Calculations on CaVCrB<sub>6</sub> [Imm2, no. 44] with PBEsol+DMFT yield a largest lasting moment of a d shell in the paramagnet of 0.255 μB, a largest instantaneous moment of a d shell of 1.889 μB and a mass enhancement of the quasiparticles of 1.185.

With HSE06, we obtain for TiCoCuZn [F-43m, no. 216] an elastic constant C44 of 118.5 GPa, a largest spin moment on one atom of 1.899 μB, a Poisson's ratio (Hill average) of 0.265, a longitudinal speed of sound in a polycrystal of 5.633 km/s, a transverse speed of sound in a polycrystal of 3.187 km/s and an elastic Debye temperature of 445.2 K.

Calculations on ScRhGa [Pnma, no. 62] with r2SCAN yield a formation energy of -0.94 eV per atom.

With rSCAN, we obtain for cubic titanium trialuminide (ε<sub>biax</sub> = +0.75% in the (001) plane) a density of states within about 0.2 eV of the Fermi level of 0.556 states/eV per atom, a mean Fermi velocity of 5.364 10⁵ m/s, an energy relative to the unstrained cell of 1.135 meV/atom and a mean in-plane stress, positive in tension of 1.734 GPa.

Calculations on CClP [I4mm, no. 107] (at p = 1.5 GPa) with HSE06+D3 yield an elastic constant C44 of -2.80 GPa.

With OFR2, we obtain for Hf<sub>3</sub>S<sub>5</sub>Te [P3m1, no. 156] ([11-20], [0001] shear strain component = +3%) a density of states within about 0.2 eV of the Fermi level of 0.201 states/eV per atom.

With rMS-RPBEl, we obtain for Al3B4P5As2 [Imm2] (-1.5% biaxial strain in the (010) plane) a volume of 15.6 Å³ per atom.

Calculations on Y<sub>3</sub>C<sub>2</sub> [R-3m, no. 166] (at p = 1.5 GPa) with PET-OMAD-S (machine-learned potential) yield a volume of 20.2 Å³ per atom.

Calculations on SnGe3O8 [C2/m] (+1% uniaxial strain along [100]) with r2SCAN yield a volume of 10.0 Å³ per atom.

Calculations on HfCr<sub>4</sub>Al<sub>3</sub> [P4/mmm, no. 123] (using the TaCr<sub>4</sub>Al<sub>3</sub> cell parameters) with PBEsol yield a density of states within about 0.2 eV of the Fermi level of 0.749 states/eV per atom, a spin polarisation near the Fermi level of -10.66 %, a largest spin moment on one atom of 2.402 μB and an orbital moment of the most magnetic element of -0.030 μB.

With PET-OMat-S (machine-learned potential), we obtain for LaLuP2 [P4/mmm] a shear modulus (Hill average) of 49.25 GPa, a Young's modulus (Hill average) of 121.8 GPa, an elastic constant C11 of 138.4 GPa, an elastic constant C12 of 66.01 GPa, an elastic constant C13 of 25.84 GPa and an elastic constant C33 of 180.4 GPa.

With rev-vdW-DF2, we obtain for ZrTaSnS<sub>6</sub> [Cm, no. 8] a volume of 21.8 Å³ per atom.